trigonal CdPbSbCl (P3m1) by rev-vdW-DF2 => density 6.422 g/cm³, mean distance to the nearest neighbour 2.958 Å, lattice constant a 3.797 Å, lattice constant c 19.75 Å, mean distance from the Sb site to its 3 nearest neighbours 2.891 Å
orthorhombic InAgS (Cmme) by PBE (remark: doubtful) => density of states within about 0.4 eV of the Fermi level 0.164 states/eV per atom